DFT (r2SCAN) gives ZrTiSi2 (space group P-6m2) (remark: doubtful: it includes the strain energy of another functional's geometry) an E_form of -0.71 eV/atom.

MACE-MPA-0+D3(BJ) (machine-learned potential) predicts that Hg3S2Se (space group C2) has an E_form of -0.21 eV/atom.

MACE-MPA-0 (machine-learned potential) gives Hg2SeTe (space group P3m1) an E_form of -0.19 eV/atom.

DFT-PBEsol gives Zn6SnGe (space group Pmm2) an E_form of 0.14 eV/atom.